First-principles data

hexagonal AlCV<sub>2</sub> [P6<sub>3</sub>/mmc, No. 194], zinc diffusion via vacancies, on Al's site, paired with a vacancy of Al; optB86b-vdW on r²SCAN geometries (remark: not checked against measurements); solute–vacancy binding energy (positive = attractive) -0.05 eV
hexagonal AlNTi<sub>2</sub> [P6<sub>3</sub>/mmc, No. 194], zinc diffusion via vacancies, on Al's site, paired with a vacancy of Al; RPBE on r²SCAN geometries (remark: not checked against measurements); solute–vacancy binding energy (positive = attractive) -0.03 eV
cubic AlNi [Pm-3m, No. 221], silicon diffusion via vacancies, starting from Si on Ni's site and a vacancy of Ni, whose lowest pair has Si moved to Al's site; optB86b-vdW on r²SCAN geometries (remark: not checked against measurements; the host rearranges differently round the pair and the lone vacancy); solute–vacancy binding energy (positive = attractive) 0.12 eV
cubic CNb [Fm-3m, No. 225], cadmium diffusion via vacancies, on C's site, paired with a vacancy of C; RPBE on r²SCAN geometries (remark: not checked against measurements; the ideal crystal is unstable in this method); solute–vacancy binding energy (positive = attractive) 0.01 eV
orthorhombic NiSi [Pnma, No. 62], calcium diffusion via vacancies, on Si's site, paired with a vacancy of Si, axes b < a < c; PBEsol on r²SCAN geometries (remark: not checked against measurements; the host rearranges differently round the pair and the lone vacancy); solute–vacancy binding energy (positive = attractive) 0.79 eV
MoP [P-6m2], Ge migration by the vacancy mechanism, on Mo's site, paired with a vacancy of Mo; PBEsol on r²SCAN geometries (remark: not checked against measurements; a structure wasn't relaxed in its final electronic state); solute–vacancy binding energy (positive = attractive) 0.29 eV
cubic CZr [Fm-3m, No. 225], magnesium diffusion via vacancies, on Zr's site, paired with a vacancy of Zr; RPBE on r²SCAN geometries (remark: not checked against measurements); solute–vacancy binding energy (positive = attractive) 2.09 eV
TiSi2 [Cmcm], Cd migration by the vacancy mechanism, on Si's site, paired with a vacancy of Si, axes a < c < b; PBEsol on r²SCAN geometries (remark: not checked against measurements); solute–vacancy binding energy (positive = attractive) -0.01 eV